transition-state theory on r²SCAN+rVV10 (no better than guessing on published processes) predicts that the initial uptake of bis(cyclopentadienyl)dimethylhafnium after the inhibitor bis(dimethylamino)dimethylsilane (100 Pa; a layer with a one-molecule gap in each cell wherever it stays) on clean Cu(111) compared with amorphous HfO₂ with an OH density of 6.7 nm⁻² (precursor partial pressure 10 Pa) (remark: this method missed its lab check on sticking probabilities; first steps on ideal surfaces, not a film's selectivity; one patch of a glass that a learned potential made; the limits are for a further step that takes 1 s or no time; this approach missed its lab check on selectivity; uptake on Cu(111) may be too high; uptake on HfO2 is rough) has a minimum log10 ratio of the uptake rate on Cu(111) to that on HfO₂ at 150 °C of -1.1, a minimum log10 ratio of the uptake rate on Cu(111) to that on HfO₂ at 250 °C of -2.0, a minimum log10 ratio of the uptake rate on Cu(111) to that on HfO₂ at 350 °C of -1.4, a log10(uptake rate on Cu(111) / uptake rate on HfO₂) at 150 °C, upper limit of 3.6, a log10(uptake rate on Cu(111) / uptake rate on HfO₂) at 250 °C, upper limit of 3.2 and a log10(uptake rate on Cu(111) / uptake rate on HfO₂) at 350 °C, upper limit of 2.8.